Calculated properties

baddeleyite-type HfO2, Si–C complex (Si_Hf–C_O), q = +2, 3-coordinate O site, point group C1 by RPBE at r2SCAN's lattice => average C–O bond length over 2 bonds to the defect C 1.460 Å, average Si–O bond length over 2 bonds to the defect Si 1.765 Å
corundum (Al2O3), vacancy–C complex (V_O–C_Al), defect charge +1, C1 point symmetry by r²SCAN => average C–O bond length over 2 bonds to the defect C 1.341 Å, net spin magnetic moment 0 Bohr magnetons